Simulation summary

[transition-state theory on HSE06-D3(BJ)//r2SCAN+rVV10] α-cristobalite SiO2(101) with 4.9 Q3 silanols (single Si-OH) per nm², reaction O-Cu(hfac)* + H2 → O-CuH* + Hhfac (co-reactant's ligand exchange; following O-H* + Cu(hfac)2 → O-Cu(hfac)* + Hhfac; the grafted Cu is bonded to one O of the surface), cell cross-section 1.63 nm² parallel to the surface (remark: r2SCAN+rVV10 missed its lab check on barriers; the products lie above the transition state): log rate (base 10, s⁻¹ per free site) with the gas at 1 Torr as the initial state, at 100 °C = -8.9, log rate (base 10, s⁻¹ per free site) with the gas at 1 Torr as the initial state, at 200 °C = -6.2, log rate (base 10, s⁻¹ per free site) with the gas at 1 Torr as the initial state, at 300 °C = -4.5, log rate (base 10, s⁻¹ per free site) with the gas at 1 Torr as the initial state, at 400 °C = -3.2, log10 k (s⁻¹) for barrier crossing from the adsorbed state, 100 °C = -3.5, log10 k (s⁻¹) for barrier crossing from the adsorbed state, 200 °C = -0.4
[transition-state theory on rev-vdW-DF2//r2SCAN+rVV10] Si0.5Ge0.5(100), with OH on each dimer's Si and H on its Ge, on alternate sides of the row, etch step (*Ge)2(*GeH)Si(OH) + H2O(g) → (*Ge)2Si(OH)2 + *GeH2 (H2O breaking the Si-Ge dimer bond), at the Si that starts bonded to O at 1.66, Ge at 2.39, Ge at 2.39 and Ge at 2.46 Å, whose 2.46 Å bond breaks, 1.22 nm² cell (remark: r2SCAN+rVV10 missed its lab check on barriers; one random arrangement of the alloy): log10 of the rate of passage through the TS in s⁻¹ per free site from the gas-phase reactant at 1 Torr and 25 °C = -9.7, log10 of the rate of passage through the TS in s⁻¹ per free site from the gas-phase reactant at 1 Torr and 250 °C = -4.6, log10 of the rate of passage through the TS in s⁻¹ per free site from the gas-phase reactant at 1 Torr and 600 °C = -1.8, log₁₀ of the surface reaction rate constant k (s⁻¹) from the adsorbed state at 25 °C = -7.7, log₁₀ of the surface reaction rate constant k (s⁻¹) from the adsorbed state at 250 °C = 1.0, log₁₀ of the surface reaction rate constant k (s⁻¹) from the adsorbed state at 600 °C = 5.6
[transition-state theory on HSE06-D3(BJ)//r2SCAN+rVV10] (2×1)-reconstructed Ge(100) surface with each dimer atom capped by a single Br, etch step Br2(g) → Br (on a further Ge) + Br (on the site's neighbour Ge and the site's own Ge), with the surface's Ge-Ge (the named bond) parted (the first reaction of Br2 near the Ge-Ge back bond of (*Ge)2(*GeBr)GeBr), computational cell spanning 1.28 nm² in the surface plane (remark: r2SCAN+rVV10 missed its lab check on barriers; a higher saddle may lie on the way; another bond may react more easily): log10 of the rate of passage through the TS in s⁻¹ per free site from the gas-phase reactant at 1 Torr and 25 °C = -14.4, log10 of the rate of passage through the TS in s⁻¹ per free site from the gas-phase reactant at 1 Torr and 250 °C = -7.4, log10 of the rate of passage through the TS in s⁻¹ per free site from the gas-phase reactant at 1 Torr and 600 °C = -3.5, log₁₀ of the surface reaction rate constant k (s⁻¹) from the adsorbed state at 25 °C = -8.6, log₁₀ of the surface reaction rate constant k (s⁻¹) from the adsorbed state at 250 °C = 0.3, log₁₀ of the surface reaction rate constant k (s⁻¹) from the adsorbed state at 600 °C = 5.0
[transition-state theory on rev-vdW-DF2//r2SCAN+rVV10] Si(111) with a single hydrogen atom chemisorbed on each first-layer silicon atom, etch step (*Si)3SiI + HI(g) → (*Si)2SiI2 + *SiH (HI breaking the Si-Si back bond), computational cell spanning 1.15 nm² in the surface plane (remark: r2SCAN+rVV10 missed its lab check on barriers): log10 of the rate of passage through the TS in s⁻¹ per free site from the gas-phase reactant at 1 Torr and 25 °C = -27.2, log10 of the rate of passage through the TS in s⁻¹ per free site from the gas-phase reactant at 1 Torr and 250 °C = -14.3, log10 of the rate of passage through the TS in s⁻¹ per free site from the gas-phase reactant at 1 Torr and 600 °C = -7.3, log₁₀ of the surface reaction rate constant k (s⁻¹) from the adsorbed state at 25 °C = -20.8, log₁₀ of the surface reaction rate constant k (s⁻¹) from the adsorbed state at 250 °C = -6.6
[transition-state theory on ωB97M-V//r2SCAN+rVV10] clean (001)-oriented slab of monoclinic HfO2, etch step CH2F2(g) → CH2F (on 1 Hf and 1 O) + F (on 2 Hf), with the surface's Hf-O parted (CH2F2 breaking its C-F bond), simulation cell with a 1.06 nm² cross-section parallel to the surface (remark: not checked against measurements; the surface is metastable, as it has a lower form): lg(r/s⁻¹) per free surface site at 250 °C, starting from the gas at a pressure of 1 Torr = -2.0, lg(r/s⁻¹) per free surface site at 600 °C, starting from the gas at a pressure of 1 Torr = -0.4, log10 k (k in s⁻¹) at 25 °C, starting from the adsorbed state = -6.3, log10 k (k in s⁻¹) at 250 °C, starting from the adsorbed state = 1.7, log10 k (k in s⁻¹) at 600 °C, starting from the adsorbed state = 6.0